Calculated properties

ordered Sn0.5Si0.5O2 [No. 109], +1% uniaxial strain along [001]
functional: PBE+D3(BJ)
average electron effective mass: 0.26 m_0